N12-SX predicts that nickel palladium silicide (NiPdSi) (P4/nmm) has a calculated band gap of 0.00 eV.

HSE12s predicts that magnesium yttrium copper phosphide (MgYCuP<sub>2</sub>) (P3m1) has a calculated band gap of 0.80 eV.

hybrid DFT (HSE06) predicts that MgCdHg2Se4 (Pmm2) has a calculated band gap of 0.94 eV.

DFT (r2SCAN) gives ordered Al<sub>0.5</sub>Ga<sub>0.5</sub> (Amm2) (superlattice with a 3 + 3 repeat) a calculated band gap of 0.00 eV.